crystal	symmetry	case	functional	result
NH4SbF6	#15	-	r2SCAN	r2SCAN gap without SOC 6.17 eV
Pt3Ga2	P63/mmc	-	r2SCAN	product of resistivity and electron mean free path along the least favourable axis 54.9 ×10⁻¹⁶ Ω m²
RuIn4	#229	Ru-99 Moessbauer spectrometry	r2SCAN	Ru Mössbauer isomer shift with respect to ruthenium metal -0.61 mm/s; Ru Mössbauer quadrupole coupling constant e²qQ 0.00 mm/s
YRhBi	#189	-	r2SCAN	volume 22.2 Å3/atom